Task: estimate the PET-OMat-S (machine-learned potential) result for monoclinic Fe$_{2}$YLaCGe$_{2}$ [Cm] (+1% uniaxial strain along [100]).
Answer: volume 17.4 Å³/atom